Calculated properties

At the HSE06 hybrid DFT level, W_Bi in rhombohedral bismuth telluride (remark: a charge may not be stable; a further charge may be stable; this method missed its lab check) shows a highest thermodynamically stable charge state of 3 e.

At the r2SCAN+rVV10 level, one Ne atom in InGaZnO4 with an amorphous structure (at one cell's bottleneck, in a ring of 2 Ga, 1 In, 2 Zn and 5 O atoms, centred 0.91 Å from the nearest atom of the undisturbed glass, closest contact Ne to Zn 2.15 Å, at the transition state) (remark: a learned potential made the glass; bonds of the glass change; the top is approximate, as no saddle converged) shows a q_Bader(Ne) of -0.05 e, a largest shift in position of a host atom of 1.47 angstrom and an E_strain (glass) of 1.46 eV.

According to r2SCAN ΔSCF on r2SCAN+rVV10 geometries, a C atom (in CF; bonded to F, and to O and Zr of the surface) of reacted CF2 (split into CF (on O and Zr) and F (on Zr)) on pristine monoclinic ZrO2(-111) (adsorption density 0.75 nm⁻²) (remark: its lab check passed, but had no case like this; other products may be lower; less sure, as electrons probably drifted into a level that the hole pulls down) has a C 1s binding energy (referenced to the vacuum level of the adsorbate-free surface, calibrated to one measured line) of 293.38 eV.

At the r2SCAN+rVV10//rev-vdW-DF2 level, Ti(N(CH3)2)3Cp adsorbed on Si-terminated C54-TiSi2(111) precovered with 7.7 CH3 per nm² (lateral cell area: 1.82 nm²) (remark: the same calculation in rev-vdW-DF2 missed its lab check on clean surfaces) shows an E_form vs. Ti(N(CH3)2)3Cp(g) of -0.73 eV.

According to r2SCAN meta-GGA, N on P's site next to interstitial H in zinc-blende GaP in F-43m (charge +1, C3v symmetry, local vibrational mode: the highest of 4, mainly a stretch of N-H) has an anharmonic fundamental wavenumber without mode coupling of 3160 1/cm, an anharmonic wavenumber of the first overtone of 6147 1/cm, an anharmonic fundamental frequency with H replaced by D of 2340 1/cm, a ν(H)/ν(D) (anharmonic) of 1.350 and an anharmonic frequency shift relative to the harmonic value of -5.0 %.

According to HSE06 on r2SCAN geometries, InSb (F-43m) with Y replacing 3.12% of the In atoms (4.5×10²⁰ cm⁻³) (periodically repeated neutral impurity, at the pure host's r2SCAN+rVV10 lattice constants, SOC not included) (remark: this method missed its lab check) has a computed doping-induced change in the separation of the host-like conduction and valence band edges of 0.144 eV.

At the ωB97X-D3(BJ) level, the gas-phase protolysis Ni(CH2CHCH2)Cp + CH3SH → Ni(CH2CHCH2)(CH3S) + CpH shows a length of the new nickel–sulfur bond in the first reaction product of 2.11 angstrom, a Mayer bond order (MBO) of the newly formed Ni–S bond in the first product of 0.85, a Hirshfeld stockholder charge on the first product's nickel atom of 0.08 e, a H-C distance (new bond, second product) of 1.11 angstrom and a Mayer bond order (MBO) of the newly formed H–C bond in the second product of 0.92.

According to r2SCAN ΔSCF on HSE06+D3(BJ) geometries, an O atom (bonded to 2 Hf at 1.96 to 1.98 Å with an angle of 136°; 3.1 Å from the defect's centre; 2.1 Å into the amorphous HfO2 from the interface) at an O dangling bond (backed by three Hf) (charge -1; 2.0 Å into the amorphous HfO2 from the interface) in a stack of amorphous HfO2/monolayer MoS2 stack (remark: atoms' shifts narrowly missed their lab check; one small model of the interface) has a change in the same atom's O 1s binding energy on introducing the defect of -0.21 eV.

According to r2SCAN+rVV10, HCl-covered 4H-SiC(11-20) (3.7 HCl per nm², starting from the bare surface) (A = 1.07 nm² per surface cell) (remark: this method missed its lab check on level shifts) has a highest occupied state of the slab's upper half relative to the vacuum level of -6.29 eV and a vacuum-referenced CBM projected on the upper half of the slab of -4.25 eV.

According to r2SCAN+rVV10, pristine hexagonal-phase La2O3(0001) slab after HCl adsorption at 11.6 per nm² (A = 1.20 nm² per surface cell) (remark: a rebuilt layer, which a real surface needn't reach) has an avg. Bader partial charge, added Cl on 2 La of -0.76 e and a mean length of the Cl-La bonds formed by added Cl with La coordination number 2 of 2.953 angstrom.

According to rev-vdW-DF2//r2SCAN+rVV10, the reaction S(g) → S(surface) on initially bare Al(100), after adsorbing 18.9 S per nm² (1.27 nm² cell) (remark: r2SCAN+rVV10 missed its lab check; a rebuilt layer, which a real surface needn't reach) has an average ΔE of reaction over the coverage range from zero to the present coverage of -5.07 eV.

According to HSE06 on r2SCAN geometries, an In atom (bonded to 6 O; 3.49 Å from the defect) at interstitial H (charge -1; as a hydroxyl; nearest metals Ga at 2.5 Å, In at 2.7 Å, In at 2.9 Å, In at 2.9 Å and In at 2.9 Å) in amorphous In-Ga-Zn oxide (In:Ga:Zn = 10:1:1) (remark: such values missed their lab check, which had only other elements; a learned potential made the glass; metals trap two of the electrons, and in HSE06 such forms are almost never as stable as charge +1) has a ¹¹⁵In NQCC (C_Q) of 248 MHz.

According to LAK on r2SCAN geometries, a Zn atom (bonded to 4 O; 3.87 Å from the defect) at an O vacancy holding two H (charge 0; as two H on metals; the missing O was bonded to 4 Zn; nearest metals Zn at 1.6 Å, Zn at 1.8 Å, Zn at 2.3 Å, Zn at 2.6 Å and Zn at 3.4 Å) in amorphous oxide of Ga and Zn in the atomic ratio 1:2 (remark: such values missed their lab check; a learned potential made the glass) has a C_Q(⁶⁷Zn) of 27.5 MHz.

At the r2SCAN meta-GGA level, a Zn atom (bonded to 4 O; to 5 O without the defect; 3.93 Å from the defect) at an O vacancy with one H 4.1 Å away (charge -1; as H on metal; the missing O was bonded to 1 In and 3 Zn; the metals nearest to the vacant site are In at 1.4 Å, Zn at 1.8 Å, Zn at 2.1 Å, Zn at 2.7 Å and Zn at 3.3 Å) in amorphous oxide of In and Zn in the atomic ratio 1:3 (remark: such values missed their lab check; a learned potential made the glass; it may ionize in a larger cell; metals trap two of the electrons, and in HSE06 such forms are almost never as stable as charge +1; the sign means little, as η is near 1) shows a C_Q(⁶⁷Zn) of -16.9 MHz and a quadrupolar asymmetry of 0.91.

According to LC-ωPBE-D3(BJ)/SMD//B3LYP-D4 with no outer waters, the aqueous conversion of [Hg(C6H5N3)(H2O)5]²⁺ (distorted octahedral, singlet, ligand bound by 1 ring N, protonated at ring N) to [Hg(C6H5N3)(H2O)3]²⁺ (seesaw, singlet, ligand bound by 1 ring N, protonated at ring N) (balanced by liquid water; ligand, in any protonation state: benzotriazole) (remark: not checked against measurements) has a change in standard Gibbs free energy at 25 °C of -11.6 kJ mol⁻¹.

At the r2SCAN meta-GGA level, H_i-Ta_W in tungstenite (tungsten disulfide) in #194 (2H polytype, at the measured lattice, charge 0, atom: W with 1 H at 1.83 Å and 6 S at 2.39 to 2.44 Å, 1.8 Å from the defect) shows a ground-state q_Bader(W) of 1.44 e and a shift in the QTAIM atomic charge of W from its value in the defect-free crystal of 0.08 e.

At the r2SCAN+rVV10 level, the ligand transfer F* + BI3 → I* + BFI2, which hands I to a top Al atom (originally bonded to 3 O and 3 F) on (0001) surface of fluorinated α-Al2O3, 15.3 F atoms/nm² (A = 1.37 nm² per surface cell) (remark: not checked against measurements; a surface atom is also pulled from its site; the product has a lower form) shows a reaction energy from the separated reactants to the separated products of 2.22 eV and a desorption energy (E_des) of the gas-phase product of 0.51 eV.

At the HSE06 on r2SCAN geometries level, an added Mo atom in a-Na2Si2O5 (net charge +2, mean of the cells) (remark: not checked against measurements; a learned potential made the glass; a lower path may be missing) shows an overall barrier to travel 10 Å from the most stable position of 2.30 eV.

According to RPBE//rev-vdW-DF2, BH3(ads) → BH2(ads) + H(ads) on Ir(111) with 1.9 nm⁻² of preadsorbed hexafluoroacetylacetonate (1.61 nm² cell, hfac: hexafluoroacetylacetonate) (remark: no saddle was found on the path; the clean surface's cell may differ in width; the clean surface's value is doubtful) has a shift in the gas-referenced energy maximum of the proposed path relative to the clean surface of 0.48 eV.

At the LC-ωPBE-D3(BJ)/SMD//B3LYP-D4 level, the aqueous cleavage of the Si-Si bond of SiF3-Si(SiH3)2GeH3 (a cluster model of SiGe) by water (3 further explicit waters, in pure water, associative path) (remark: this method missed its lab check) shows a complexation free energy at 25 °C (reactant complex minus separated reactants) of 25.6 kJ mol⁻¹, a ΔG_TS1 referenced to the separate reactants (Si–O bond making and H transfer, T = 25 °C) of 54.2 kJ mol⁻¹, a free energy of the adduct intermediate relative to the isolated reactants at 25 °C of 5.3 kJ mol⁻¹, a G(TS2) − G(separated reactants) for Si–Si breaking with 2 H transfers at 25 °C of 91.8 kJ mol⁻¹ and a free energy of the product complex with respect to the isolated reactants at 25 °C of -70.0 kJ mol⁻¹.

At the RPBE on r2SCAN geometries level, W-site Ge in amorphous W50Si20N30 (arithmetic mean over sites) (remark: not checked against measurements; a learned potential made the glass; only 1 site gave a value; sites were chosen for an easy hop of the host's atom) shows a solute–vacancy binding energy for an adjacent W vacancy (positive = attraction) of 0.34 eV, a jump barrier into an adjacent tungsten vacancy of 1.47 eV and an activation energy offset from tungsten self-diffusion by vacancy hopping (migration energy difference minus vacancy binding energy) of -0.96 eV.

At the PBEsol on HSE06 geometries level, La on Hf's site next to Si on Hf's site in HfO2 in Pca21 (charge 0, spin 1/2, about C1 symmetry, nucleus: Hf with 7 O at 2.05 to 2.31 Å, 2.16 Å from the atom with the most spin) (remark: a lower, rearranged state exists; the electron may be partly the host's own; the isotropic part lacks core polarization) shows an isotropic component of the ¹⁷⁷Hf hyperfine tensor of -3.79 MHz and an axial part (A∥ − A_iso)/2 of the ¹⁷⁷Hf hyperfine tensor of 2.18 MHz.

According to CCSD(T)//ωB97X-D3(BJ), the gas-phase oxidative addition IrCp + CH3OH → IrH(CH3O)Cp (remark: the same calculation in ωB97M-V missed its lab check on transition metals' reaction enthalpies; strong spin-orbit coupling is left out) has a molar reaction enthalpy ΔrH at T = 298 K of -292.5 kJ mol⁻¹.

According to ωB97M-V//ωB97X-D3(BJ), the loss of H⁻ from SeH(NiPr2) on gas-phase electron attachment to leave neutral Se(NiPr2) (remark: not checked against measurements) has a thermochemical onset at 0 K of 1.83 eV.

According to HSE06 hybrid DFT, N_O near the interface of the SiO2-capped polar faces of Al0.25Ga0.75N (2.2 Å into the amorphous SiO2 from interface 1, the metal face, (0001), of Al0.25Ga0.75N against SiO2, at a site bonded to 2 Si, Fermi level at the VBM of Al0.25Ga0.75N, against N2 molecules and O2 molecules) (remark: one site in one model; not checked against measurements) has an E^f (q = +1) of 3.95 eV and an E^f (q = 0) of 5.20 eV.

At the HSE06 on r2SCAN geometries level, an O atom (bonded to 3 In; to 3 In and 1 Zn without the defect; 2.81 Å from the defect) at interstitial H (charge -1; as a hydroxyl; nearest metals Zn at 2.5 Å, Zn at 2.6 Å, Zn at 2.6 Å, In at 2.7 Å and In at 2.8 Å) in amorphous oxide of In and Zn in the atomic ratio 2:1 (remark: such values missed their lab check; a learned potential made the glass; it may ionize in a larger cell; metals trap two of the electrons, and in HSE06 such forms are almost never as stable as charge +1) shows a ¹⁷O NMR quadrupolar coupling parameter C_Q of 2.11 MHz.

According to r2SCAN ΔSCF, H_i-Na_Zn in cubic zinc sulfide (charge 0, atom: S with 1 H at 1.35 Å and 3 Zn at 2.40 Å, 1.4 Å from the defect) (remark: such values missed their lab check, which had only other elements) has a S 2p core-level shift relative to the perfect crystal of 1.26 eV, an initial-state component of the sulfur 2p XPS chemical shift, referenced to the defect-free host of 0.93 eV and a final-state term of the S 2p CLS (referenced to the defect-free bulk) of 0.33 eV.

At the binary-encounter-Bethe (BEB) theory on G0W0 levels//ωB97X-D3(BJ) level, gaseous ReMe3 (name: trimethylrhenium) (remark: not checked against measurements) shows an electron-impact total ionization cross section (TICS) at 50 eV of 17.8 Å², an electron-impact total ionization cross section (TICS) at 70 eV of 18.2 Å², an electron-impact total ionization cross section (TICS) at 100 eV of 17.3 Å², an electron-impact total ionization cross section (TICS) at 200 eV of 13.3 Å², an electron-impact total ionization cross section (TICS) at 500 eV of 7.63 Å² and an electron-impact total ionization cross section (TICS) at 1000 eV of 4.59 Å².

At the DFT (PBEsol) level, the band of the Si-N stretch of NH2 bonded to Hf and Si (one mode per cell) at the reacting site after the step N-H* + Hf(NEtMe)4 → N-Hf(NEtMe)3* + HNEtMe on α-cristobalite SiO2(101) with 4.9 NH2 per nm² (1.6 nm² cell) (remark: not checked against measurements; one of several forms of this termination; the product may have lower forms; less sure, as it couples to atoms that were held) shows an infrared intensity I⊥ (per cell, field perpendicular to the surface plane) of 67 km/mol.

According to HSE06 hybrid DFT, a vanadium-on-Hf substitution in hafnium silicate in #141 (charge 0, spin 1/2, about D2d symmetry, nucleus: O with 1 Si at 1.63 Å, 1 V at 2.05 Å and 1 Hf at 2.27 Å, 2.05 Å from the atom with the most spin, mean of 4 alike) (remark: the sign means little, as η is near 1) has an eQV_zz/h at the ¹⁷O nucleus of -4.27 MHz and a η_EFG of 0.91.

According to r2SCAN meta-GGA, W migration by the vacancy mechanism in RhSi in Pnma (on Rh's site, paired with a vacancy of Rh, axes b < a < c) has a net atomic charge of W from Bader analysis, lowest-energy state of 0.25 e, a m_W, lowest-energy state of 0 Bohr magnetons, a ΔV_rel (ground state) of 0.0 Å³, a closest W-Si contact in the lowest-energy structure of 2.44 angstrom and a closest W-Rh contact in the lowest-energy structure of 2.96 angstrom.

At the r2SCAN meta-GGA level, polar orthorhombic (Pca21) HfO2 with Ca on 3.12% of the cation sites and W on 3.12% of the cation sites (zero stress, one Hf30CaWO64 special quasirandom structure (SQS)) (remark: not checked against measurements) shows a Hill-averaged bulk modulus of 204 GPa and an arithmetic mean of the Voigt and Reuss shear moduli of 111 GPa.